Simulation summary

r²SCAN predicts that Ba5 Se8 Y3 [R3̄m, No. 166] has an E_form of -2.20 eV/atom. r²SCAN+rVV10 gives Ba4 O10 Ti3 [I4/mmm, No. 139] an E_form of -3.43 eV/atom. r²SCAN predicts that Rh4InAs3 [Imm2] has an E_form of -0.55 eV/atom. r²SCAN+rVV10 gives Ag1 In3 P2 Se2 [P4̄m2, No. 115] an E_form of -0.42 eV/atom. r²SCAN+U gives 2H-SrNiO₃ an E_form of -1.85 eV/atom. r²SCAN predicts that Ba4Ir2O9 [P63/mmc] has an E_form of -2.08 eV/atom. r²SCAN+rVV10 predicts that Ag2 Ge1 S2 Se1 [Cmc2₁, No. 36] has an E_form of -0.26 eV/atom. r²SCAN predicts that Bi1 La4 Te3 [I4/mmm, No. 139] has an E_form of -1.72 eV/atom. PBEsol predicts that Fe1 Zr3 [Cmcm, No. 63] has an E_form of -0.14 eV/atom. r²SCAN predicts that Co1 Si1 Ti1 [P6̄2m, No. 189] has an E_form of -0.74 eV/atom. r²SCAN gives Ge3 Hf1 P1 Rh6 [P6̄m2, No. 187] an E_form of -0.70 eV/atom. r²SCAN predicts that Ta6Mo5Fe [Immm] has an E_form of -0.16 eV/atom.